DFT results

Cs8Au4HBr3 [R-3m] was studied in r2SCAN+rVV10, where its main component V_zz of the EFG tensor at H equals 0.00 ×10²¹ V/m², its main component V_zz of the EFG tensor at Br equals -0.51 ×10²¹ V/m², its η of the EFG at Br equals 0.85, its unsigned quadrupole coupling constant (QCC) of Br equals 3.79 MHz and its highest NQR transition frequency for Br equals 2.11 MHz.